First-principles data

At the harmonic transition-state theory on r2SCAN+rVV10//rev-vdW-DF2 level, the reaction SiF* → F* + Si* on Si-terminated MnP-type RhSi(011) (axes b < a < c) (remark: the same calculation in rev-vdW-DF2 missed its lab check on barriers) shows a log10(k1/s⁻¹), forward step, T = 200 °C of 4.4, a log10(k1/s⁻¹), forward step, T = 300 °C of 5.9, a log10(k1/s⁻¹), forward step, T = 400 °C of 6.9 and a log10 of the reverse rate constant in s⁻¹ at 300 °C, per site at unit coverages of 3.0.
At the harmonic transition-state theory on rev-vdW-DF2 level, NH3(ad) + F(ad) → NH2(ad) + HF(ad) on TiSi2(021) (C49 phase, Si termination, a < c < b) (remark: this method missed its lab check on barriers) shows a log₁₀(k1/s⁻¹), forward step, per site with θ = 1 for each adsorbed reactant, T = 200 °C of 4.0, a log₁₀(k1/s⁻¹), forward step, per site with θ = 1 for each adsorbed reactant, T = 300 °C of 5.5, a log₁₀(k1/s⁻¹), forward step, per site with θ = 1 for each adsorbed reactant, T = 400 °C of 6.7 and a log10 of the reverse rate constant in s⁻¹ at 300 °C, per site at unit coverages of 7.8.
At the harmonic transition-state theory on RPBE//rev-vdW-DF2 level, the surface reaction AlH(CH3)2Cl(ads) + CoCl(ads) → AlH(CH3)Cl(ads) + Co(CH3)Cl(ads) on Al/Co-terminated CoAl(110) (remark: the program warned about an electronic state; a lower minimum lies just before the saddle; only an estimate, as no saddle converged; further bonds break past the saddle) shows a log₁₀(k1/s⁻¹), forward step, per site with θ = 1 for each adsorbed reactant, T = 200 °C of 1.5, a log₁₀(k1/s⁻¹), forward step, per site with θ = 1 for each adsorbed reactant, T = 300 °C of 3.3 and a log₁₀(k1/s⁻¹), forward step, per site with θ = 1 for each adsorbed reactant, T = 400 °C of 4.5.
According to harmonic transition-state theory on RPBE//rev-vdW-DF2, the surface reaction MoO(C2H5)F3_ads → MoOF3_ads + C2H5_ads over Mo(110) has a log10(k1/s⁻¹), forward step, T = 200 °C of 7.8, a log10(k1/s⁻¹), forward step, T = 300 °C of 8.7, a log10(k1/s⁻¹), forward step, T = 400 °C of 9.4 and a log10 of the reverse rate constant in s⁻¹ at 300 °C, per site at unit coverages of 1.5.
At the harmonic transition-state theory on rev-vdW-DF2 level, the reaction Ta((CH3)3CN)(N(CH3)2)3(NH2)* → Ta((CH3)3CN)(HN(CH3)2)(N(CH3)2)2(NH)* on N-terminated ε-TaN(10-11) (remark: this method missed its lab check on barriers) shows a log10(k1/s⁻¹), forward step, T = 200 °C of 0.0, a log10(k1/s⁻¹), forward step, T = 300 °C of 2.1, a log10(k1/s⁻¹), forward step, T = 400 °C of 3.7 and a lg(k_rev/s⁻¹) at 300 °C of 2.2.
According to harmonic transition-state theory on rev-vdW-DF2, the reaction Sc(MeCp)* → Sc* + (MeCp)* on Al/Sc-terminated Al3Sc(111) (remark: this method missed its lab check on barriers; a much lower path may exist; DFT didn't follow the whole path) has a log10(k1/s⁻¹), forward step, T = 200 °C of -8.7, a log10(k1/s⁻¹), forward step, T = 300 °C of -5.0, a log10(k1/s⁻¹), forward step, T = 400 °C of -2.3 and a log10 of the reverse rate constant in s⁻¹ at 300 °C, per site at unit coverages of 6.6.
At the harmonic transition-state theory on RPBE//rev-vdW-DF2 level, Ru(cyclo-C(CH2CH3)CCHCHCH)* → Ru* + cyclo-C(CH2CH3)CCHCHCH* on Ru(10-15) (remark: no saddle, and the path may rise further) shows a log10(k1/s⁻¹), forward step, T = 200 °C of 7.5, a log10(k1/s⁻¹), forward step, T = 300 °C of 8.5, a log10(k1/s⁻¹), forward step, T = 400 °C of 9.2 and a log10 of the reverse rate constant in s⁻¹ at 300 °C, per site at unit coverages of 10.8.
At the harmonic transition-state theory on r2SCAN+rVV10//rev-vdW-DF2 level, Al(CH3)2* + Ti(CH3)Cl3* -> Al(CH3)2Cl* + Ti(CH3)Cl2* on γ-TiAl(110) with Al termination (remark: the same calculation in rev-vdW-DF2 missed its lab check on barriers; the energy of spin polarization is rev-vdW-DF2's; only an estimate, as no saddle converged; the slab's lower magnetic state isn't used) shows a log₁₀(k1/s⁻¹), forward step, per site with θ = 1 for each adsorbed reactant, T = 200 °C of 7.8, a log₁₀(k1/s⁻¹), forward step, per site with θ = 1 for each adsorbed reactant, T = 300 °C of 8.5, a log₁₀(k1/s⁻¹), forward step, per site with θ = 1 for each adsorbed reactant, T = 400 °C of 9.0 and a log10 of the reverse rate constant in s⁻¹ at 300 °C, per site at unit coverages of 9.6.
According to harmonic transition-state theory on r2SCAN+rVV10//rev-vdW-DF2, the reaction CHCHC* → C2H2* + C* on Ni/Si-terminated NiSi(010) (axes b < a < c) (remark: the same calculation in rev-vdW-DF2 missed its lab check on barriers; the barrier may be too low, as DFT didn't follow the whole path) has a log10(k1/s⁻¹), forward step, T = 200 °C of -1.1, a log10(k1/s⁻¹), forward step, T = 300 °C of 1.4, a log10(k1/s⁻¹), forward step, T = 400 °C of 3.2 and a log10 of the reverse rate constant in s⁻¹ at 300 °C, per site at unit coverages of 4.1.
At the harmonic transition-state theory on r2SCAN+rVV10//rev-vdW-DF2 level, cleavage of fluorine from surface-bound SiFI2, with SiI2 and F both staying adsorbed, on CoSi2(111) terminated by silicon (remark: the same calculation in rev-vdW-DF2 missed its lab check on barriers) shows a log10(k1/s⁻¹), forward step, T = 200 °C of 7.1, a log10(k1/s⁻¹), forward step, T = 300 °C of 8.1, a log10(k1/s⁻¹), forward step, T = 400 °C of 8.8 and a log10 of the reverse rate constant in s⁻¹ at 300 °C, per site at unit coverages of 9.0.
At the harmonic transition-state theory on RPBE//rev-vdW-DF2 level, CH3NCH(a) → CH3N(a) + CH(a) at the Si-terminated Mo3Si(110) surface shows a log10(k1/s⁻¹), forward step, T = 200 °C of 4.0, a log10(k1/s⁻¹), forward step, T = 300 °C of 5.7, a log10(k1/s⁻¹), forward step, T = 400 °C of 6.9 and a log10 of the reverse rate constant in s⁻¹ at 300 °C, per site at unit coverages of 3.1.
According to harmonic transition-state theory on r2SCAN+rVV10//rev-vdW-DF2, the reaction WCl5* + AlH3* → AlH3Cl* + WCl4* on W(110) (remark: the same calculation in rev-vdW-DF2 missed its lab check on barriers; the barrier may be far too high, as the path may not begin at the reactant's lowest pose; only an estimate, as no saddle converged) has a log₁₀(k1/s⁻¹), forward step, per site with θ = 1 for each adsorbed reactant, T = 200 °C of 0.1, a log₁₀(k1/s⁻¹), forward step, per site with θ = 1 for each adsorbed reactant, T = 300 °C of 2.3, a log₁₀(k1/s⁻¹), forward step, per site with θ = 1 for each adsorbed reactant, T = 400 °C of 3.9 and a log10 of the reverse rate constant in s⁻¹ at 300 °C, per site at unit coverages of -5.6.
At the harmonic transition-state theory on optB88-vdW//rev-vdW-DF2 level, the reaction CH3CH2C* → CH3CHC* + H* on Si-terminated ZrSi2(021) (axes c < a < b) (remark: the same calculation in rev-vdW-DF2 missed its lab check on barriers) shows a log10(k1/s⁻¹), forward step, T = 200 °C of 5.1, a log10(k1/s⁻¹), forward step, T = 300 °C of 6.4, a log10(k1/s⁻¹), forward step, T = 400 °C of 7.4 and a log10 of the reverse rate constant in s⁻¹ at 300 °C, per site at unit coverages of 6.4.
At the harmonic transition-state theory on rev-vdW-DF2 level, cyclo[C(CH2CH3)(SiH)CHCHCHCH]* → cyclo[C(CH2CH3)(Si)CHCHCHCH]* + H* on Si-terminated IrSi(011) (b < a < c) (remark: this method missed its lab check on barriers) shows a log10(k1/s⁻¹), forward step, T = 200 °C of 10.6, a log10(k1/s⁻¹), forward step, T = 300 °C of 11.1, a log10(k1/s⁻¹), forward step, T = 400 °C of 11.5 and a log10 of the reverse rate constant in s⁻¹ at 300 °C, per site at unit coverages of 12.1.
At the harmonic transition-state theory on optB88-vdW//rev-vdW-DF2 level, the surface reaction CH3CH_ads → CH3_ads + CH_ads over Ir(111) (remark: the same calculation in rev-vdW-DF2 missed its lab check on barriers) shows a log10(k1/s⁻¹), forward step, T = 200 °C of 3.0, a log10(k1/s⁻¹), forward step, T = 300 °C of 4.7, a log10(k1/s⁻¹), forward step, T = 400 °C of 6.0 and a log10 of the reverse rate constant in s⁻¹ at 300 °C, per site at unit coverages of -0.2.
According to harmonic transition-state theory on rev-vdW-DF2, the reaction NiCp2* → Ni(Cp)* + (Cp)* on Si-terminated NiSi2(111) (remark: this method missed its lab check on barriers; DFT didn't follow the whole path) has a log10(k1/s⁻¹), forward step, T = 200 °C of 6.7, a log10(k1/s⁻¹), forward step, T = 300 °C of 7.9, a log10(k1/s⁻¹), forward step, T = 400 °C of 8.7, a log10 of the reverse rate constant in s⁻¹ at 300 °C, per site at unit coverages of -9.3 and a base-10 logarithm of the reactive sticking coefficient at 300 °C of -0.7.